Y2HgS4 (space group P-1) by r2SCAN+rVV10 -> ΔH_f -1.7 eV/atom
Sc8Sn4O11F10 (space group P1) by r2SCAN+rVV10 -> ΔH_f -3.5 eV/atom
Sb7 Y8 (space group Fm-3m) by r2SCAN -> ΔH_f -1.2 eV/atom
Au1 Pt5 Sn2 (space group I4mm) by r2SCAN -> ΔH_f -0.3 eV/atom
ordered CeNBr0.5Cl0.5 (space group P4mm) by r2SCAN -> ΔH_f -2.1 eV/atom
S3 Ta1 Tl1 (space group Pnma) by r2SCAN+rVV10 -> ΔH_f -1.0 eV/atom
Ta2Pt (space group P4/nmm) by r2SCAN -> ΔH_f -0.5 eV/atom
Cl6 Ho1 In1 (space group R-3) by r2SCAN+rVV10 -> ΔH_f -2.0 eV/atom
rock-salt PaN by PBE -> ΔH_f -1.6 eV/atom
T′-La2PdO4 (space group I4/mmm) by r2SCAN -> ΔH_f -2.8 eV/atom
Cu3 K1 Te2 (space group C2/m) by r2SCAN -> ΔH_f -0.4 eV/atom
Cd4 F6 O1 (space group P-43m) by r2SCAN -> ΔH_f -2.1 eV/atom
As3 Ba4 Pd3 (space group Amm2) by r2SCAN -> ΔH_f -1.1 eV/atom
Ce1 Ir1 Rh2 (space group P4/mmm) by PBE -> ΔH_f -0.6 eV/atom
Ge2 Ni2 Sm1 (space group I4/mmm) by r2SCAN -> ΔH_f -0.7 eV/atom
K2 O3 Zn2 (space group P21/c) by r2SCAN -> ΔH_f -1.5 eV/atom
Ba1 Ga2 Si1 Te6 (space group C2/c) by r2SCAN+rVV10 -> ΔH_f -0.6 eV/atom
Ag1 In1 S8 Sc4 (space group F-43m) by PBEsol -> ΔH_f -1.5 eV/atom
defect chalcopyrite ZnAl2Se4 by r2SCAN+rVV10 -> ΔH_f -1.0 eV/atom
C49 HfSi2 (space group Cmcm) by PBE -> ΔH_f -0.6 eV/atom
Cl4 Cs2 Yb1 (space group I4/mmm) by r2SCAN+rVV10 -> ΔH_f -2.5 eV/atom
Ge1 Ni1 Rh1 (space group P-62m) by r2SCAN -> ΔH_f -0.4 eV/atom
Ge1 O24 Sr8 Ti7 (space group R-3) by r2SCAN -> ΔH_f -3.3 eV/atom
Ge1 S4 Zn2 (space group I-42m) by r2SCAN+rVV10 -> ΔH_f -0.7 eV/atom